Calculations on the amorphous phase of Ta₅₀Si₂₀N₃₀ (without spin) with r²SCAN (remark: a learned potential made the glass) yield a mean QTAIM (Bader) charge of N of -1.72 e, a mean QTAIM (Bader) charge of Si of -0.85 e and a mean QTAIM (Bader) charge of Ta of 1.37 e.
With r²SCAN, we obtain for amorphous WN (without spin) (remark: a learned potential made the glass) a mean QTAIM (Bader) charge of N of -1.47 e and a mean QTAIM (Bader) charge of W of 1.47 e.